PET-OMat-S (machine-learned potential) gives tetragonal Al4 As1 P1 Sb2 (#121) a softest optical mode frequency at q = 0 (negative if unstable) of 61.91 cm-1.
GGA-PBEsol predicts that YRu2Li3 (P6/mmm) has a softest optical mode frequency at q = 0 (negative if unstable) of 71.46 cm-1.
SevenNet-l3i5 (machine-learned potential) predicts that orthorhombic Ga5 Mo1 Ni1 Ta1 (#25) has a softest optical mode frequency at q = 0 (negative if unstable) of 70.41 cm-1.
MACE-MPA-0 (machine-learned potential) gives PbHg2Te3 (P-3m1) a softest optical mode frequency at q = 0 (negative if unstable) of -45.46 cm-1.
SevenNet-l3i5 (machine-learned potential) predicts that orthorhombic Au1 O1 S1 Y1 (#67) has a softest optical mode frequency at q = 0 (negative if unstable) of 30.56 cm-1.
PET-OMAD-S+D3(BJ) (machine-learned potential) gives monoclinic C₄H₄N₈O₂ (#14) (at 6 GPa) a softest optical mode frequency at q = 0 (negative if unstable) of 88.85 cm-1.
MACE-MPA-0 (machine-learned potential) gives monoclinic Cd3 S2 Sn3 Te4 (#6) a softest optical mode frequency at q = 0 (negative if unstable) of -42.10 cm-1.
GGA-PBEsol gives α-YPS a softest optical mode frequency at q = 0 (negative if unstable) of 51.22 cm-1, an average high-frequency dielectric constant of 3.557 and a zero-frequency electronic refractive index (directional average) of 1.886. As measured, Y2Si2O7 (phase not stated) has a refractive index of 1.738 (at 589 nm, middle principal value).
r²SCAN predicts that rhombohedral Li₆UO₆ (hexalithium uranate) (#166) has a softest optical mode frequency at q = 0 (negative if unstable) of 45.92 cm-1, an average high-frequency dielectric constant of 3.038, a zero-frequency electronic refractive index (directional average) of 1.743 and a ne − no of -0.065.
r²SCAN gives monoclinic Al1 Cu4 In1 (#12) a softest optical mode frequency at q = 0 (negative if unstable) of 74.88 cm-1.
GGA-PBEsol predicts that trigonal Al2 B2 Cr1 Nb3 (#156) has a softest optical mode frequency at q = 0 (negative if unstable) of 89.44 cm-1.
GGA-PBEsol predicts that orthorhombic Ge4 Mg1 Sr4 Zn3 (#44) has a softest optical mode frequency at q = 0 (negative if unstable) of 59.29 cm-1.